First-principles data

HSE06 ΔSCF gives an O atom (bonded to 1 Ga at 1.90 Å, 1 Zn at 1.97 Å and 2 In at 2.15 to 2.25 Å; 3.2 Å from the defect's centre; 7.0 Å into the amorphous InGaZnO4 from the other interface) at an O vacancy with added 2 H (charge +2; 6.8 Å into the amorphous InGaZnO4 from the interface) in a stack of amorphous Al2O3 on amorphous InGaZnO4 (remark: atoms' shifts narrowly missed their lab check; one small model of the interface; includes a wider rearrangement of the stack; atoms move off their sites) an oxygen 1s binding energy minus its average over the interior of the amorphous InGaZnO₄ lacking the defect of 0.57 eV.
HSE06 ΔSCF predicts that an O atom (bonded to 3 Al at 1.78 to 1.93 Å; 4.3 Å from the defect's centre; 5.1 Å into the amorphous Al2O3 from the other interface) at an O vacancy (charge +2; 4.2 Å into the amorphous Al2O3 from the interface) in a stack of amorphous HfO₂ film on amorphous Al₂O₃ (remark: atoms' shifts narrowly missed their lab check; one small model of the interface; includes a wider rearrangement of the stack) has an oxygen 1s binding energy minus its average over the interior of the amorphous Al₂O₃ lacking the defect of 0.96 eV.
HSE06 ΔSCF gives an O atom (bonded to 2 Si at 1.59 Å with an angle of 164°; 5.7 Å from the defect's centre; 5.9 Å into the amorphous SiO2 from the other interface) at interstitial H (charge +1; 4.8 Å into the amorphous SiO2 from the interface) in a stack of (001)Si/SiO₂ structure at 1.5% equibiaxial compressive strain (remark: atoms' shifts narrowly missed their lab check; one small model of the interface) a XPS binding-energy shift of O 1s from the same atom's defect-free value of 0.59 eV.
HSE06 ΔSCF gives an O atom (bonded to 3 Si at 1.76 to 1.79 Å; 4.5 Å from the defect's centre; 5.4 Å into the amorphous SiO2 from the interface at the Si face (0001) of 4H-SiC) at an O vacancy (charge +2; 2.3 Å into the amorphous SiO2 from the interface at the C face (000-1) of 4H-SiC) in a stack of 4H-SiC substrate with its polar faces covered by nitrided SiO₂ (remark: atoms' shifts narrowly missed their lab check; one small model of the interface; not converged with the cell's size) a XPS binding-energy shift of O 1s from the same atom's defect-free value of 3.59 eV.